Simulation summary

With rev-vdW-DF2, we obtain for the surface reaction MoOCl4_ads → MoOCl3_ads + Cl_ads on Mo(321) with 10.8 × 10¹⁴ cm⁻² of preadsorbed O (slab cell with a surface area of 1.11 nm²) (remark: this method missed its lab check on clean surfaces' barriers; the barrier may be too high, as the path starts above the reactants' lowest state; the layer rearranges into a higher form than its reference, and a lower one may exist) an energy of the transition state relative to the gas-phase reactant of -2.50 eV and an energy of the transition state less that on the clean surface, both relative to the gas of 4.29 eV.

Calculations on an isolated pair of neutral B and Y atoms (lowest electronic state found, spin-unrestricted) with scalar-relativistic r2SCAN yield a net number of unpaired spins (0.9 Å apart) of 0.00, a net number of unpaired spins (1 Å apart) of 0.00, a net number of unpaired spins (1.1 Å apart) of 0.00, a net number of unpaired spins (1.2 Å apart) of 0.00, a net number of unpaired spins (1.3 Å apart) of 0.00 and a net number of unpaired spins (1.4 Å apart) of 0.00.

With TASK on r2SCAN geometries, we obtain for crystalline Si3Ge (P-4m2) with 7.5×10²⁰ cm⁻³ of Al impurities at 6.25% Ge-site occupancy (long-range-ordered alloy, regularly spaced neutral dopants, constrained to the pristine r2SCAN cell, no SO coupling) (remark: not checked against measurements) a Fermi level below the valence band edge (undoped host with as many holes in jellium) of 0.317 eV.

Calculations on the reaction HCl(g) → HCl(surface, split or whole) on AlN(10-10), with one OH on each top Al and one H on each top N, after adsorbing 1.1 HCl per nm² (0.93 nm² cell) with HSE06//r2SCAN+rVV10 (remark: not checked against measurements; the starting surface has a lower form) yield a mean reaction energy (from zero up to this coverage) of -0.57 eV.